Computed values

Compound  Space group  System  Functional  Remark  Result
C15 ScNi2  -  -  DFT-HSE06  -  DOS near EF (about ±0.2 eV) 0.454 states/eV per atom
CdMoN2  P63mc  -  DFT-r2SCAN  -  DOS near EF (about ±0.2 eV) 0.137 states/eV per atom; G_VRH 90.13 GPa; Hill-averaged Young's modulus 235.7 GPa; second-order elastic constant C11 398.6 GPa; second-order elastic constant C12 142.2 GPa; second-order elastic constant C13 83.79 GPa
Zn3InAl  P63mc  -  DFT-PBEsol  doubtful: the k-mesh, or the interpolation on it, may be too coarse  DOS near EF (about ±0.2 eV) 0.364 states/eV per atom
HfZrPd2  Pmmm  -  SCAN+rVV10  -  DOS near EF (about ±0.2 eV) 0.692 states/eV per atom; ⟨vF⟩ 4.731 10⁵ m/s
YTaAs  I4/mmm  (001) biaxial strain, ε = +1.5%  HSEsol  doubtful: the k-mesh, or the interpolation on it, may be too coarse  DOS near EF (about ±0.2 eV) 0.501 states/eV per atom
Ti3MoCu2  P4/mmm  -  SG4  -  DOS near EF (about ±0.2 eV) 1.179 states/eV per atom
Ta5Fe  P4/mmm  (100) biaxial strain, ε = -1.2%  DFT-HSE06  -  DOS near EF (about ±0.2 eV) 0.759 states/eV per atom; spin polarisation near the Fermi level 10.15 %; maximum local spin moment 2.498 μ_B; E_strained − E_unstrained 4.028 meV per atom; average in-plane normal stress (+ tensile, − compressive) -3.367 GPa
La3Ga2  I4/mmm  (001) biaxial strain, ε∥ = +3%, ε⊥ = 0  SCAN+rVV10  -  DOS near EF (about ±0.2 eV) 1.193 states/eV per atom; E_strained − E_unstrained 12.87 meV per atom; average in-plane normal stress (+ tensile, − compressive) 2.349 GPa